First-principles data

| crystal | case | theory | remark | result |
|---|---|---|---|---|
| amorphous In-Ga-O with In:Ga = 1:5 | Ga atom (bonded to 5 O; 3.87 Å from the defect) at an O vacancy holding one H (charge +1; as H on metal; the missing O was bonded to 1 In and 2 Ga; nearest metals Ga at 1.7 Å, Ga at 1.8 Å, In at 2.6 Å, Ga at 3.3 Å and In at 3.7 Å) | HSE06 on r2SCAN geometries | such values missed their lab check; a learned potential made the glass | ⁷¹Ga NMR quadrupolar coupling parameter C_Q 15.4 MHz |
| amorphous Ga-Zn-O with Ga:Zn = 5:1 | Ga atom (bonded to 5 O; to 4 O without the defect; 2.45 Å from the defect) at interstitial H (charge +1; as a hydroxyl; nearest metals Ga at 2.4 Å, Ga at 2.4 Å, Ga at 2.5 Å, Ga at 2.9 Å and Zn at 3.1 Å) | DFT-r2SCAN | such values missed their lab check; a learned potential made the glass | ⁷¹Ga NMR quadrupolar coupling parameter C_Q 19.0 MHz; electric field gradient asymmetry parameter 0.45 |
| amorphous In-Ga-O with In:Ga = 1:2 | Ga atom (bonded to 5 O; 3.49 Å from the defect) at an O vacancy holding one H (charge +1; as H on metal; the missing O was bonded to 3 Ga; nearest metals Ga at 1.6 Å, Ga at 2.8 Å, Ga at 2.9 Å, In at 3.1 Å and Ga at 3.5 Å) | DFT-r2SCAN | such values missed their lab check; a learned potential made the glass | ⁷¹Ga NMR quadrupolar coupling parameter C_Q 17.4 MHz; electric field gradient asymmetry parameter 0.59 |
| amorphous Ga-Zn oxide (Ga:Zn = 2:1) | Ga atom (bonded to 5 O; to 4 O without the defect; 2.72 Å from the defect) at interstitial H (charge -1; as a hydroxyl; nearest metals Ga at 2.5 Å, Zn at 2.6 Å, Ga at 2.7 Å, Zn at 2.7 Å and Zn at 2.9 Å) | HSE06 on r2SCAN geometries | such values missed their lab check; a learned potential made the glass; metals trap two of the electrons; includes a lasting rearrangement of the glass | ⁷¹Ga NMR quadrupolar coupling parameter C_Q -23.9 MHz |